First-principles data

Cu$_{4}$Ni$_{4}$Pd(001) (I4/mmm, #139), 7.1 Å slab
functional: HSEsol
calculated E$_{gap}$: 0.00 eV

BaIn$_{2}$Te$_{4}$(100) (I422, #97), 4.2 Å slab
functional: HSE06
calculated E$_{gap}$: 2.48 eV